Calculated properties

HSE06 predicts that F₆FeY (#225) (remark: doubtful: it includes the strain energy of another functional's geometry) has a formation energy of -3.51 eV per atom.

r²SCAN predicts that AlCo₂Cu₂Ta (#44) has a formation energy of -0.03 eV per atom.